formula  symmetry  case  functional  remark  energy of formation [eV]
monoclinic Zr2Ta4C5Si  Pm  neutral missing C atom (site 1 of 5), 24-atom simulation cell, with respect to the elemental phases  optB88-vdW  doubtful: it includes the strain energy of another functional's geometry  0.8
Sn3Ge7Si2  C2  neutral Ge vacancy (site 3 of 6), 36-atom cell, from the pure elements  PBEsol  -  2.3
orthorhombic Ca5Ag3  Fmmm  neutral missing Ag atom (10-fold site), in the silver-rich limit, using a cell of 32 atoms  r²SCAN-L  doubtful: it includes the strain energy of another functional's geometry  1.1
orthorhombic FeInGaO4  Imma  neutral Ga-on-Fe antisite defect, 28-atom simulation cell, with respect to the elemental phases  PBEsol  -  -0.9
orthorhombic CdZnO2  Cmmm  neutral interstitial F atom, 32-atom simulation cell, with respect to the elemental phases  LDA  doubtful: it includes the strain energy of another functional's geometry  -1.6
tetragonal Ti5GaSb2  I4/mcm  neutral Ga-on-Ti antisite defect (6-fold site), 32-atom simulation cell, with respect to the elemental phases  PBEsol  -  1.3
tetragonal Ta3Sn  P4/mmm  neutral Sn-on-Ta antisite defect (site 1 of 2), in the tin-rich limit, using a cell of 32 atoms  PET-OMat-S (machine-learned potential)  -  1.1
Ag7Sn  Fm-3m  neutral Ag vacancy (next to 10 Ag and 2 Sn), 32-atom cell, Ag-rich  HSE06  doubtful: it includes the strain energy of another functional's geometry  0.7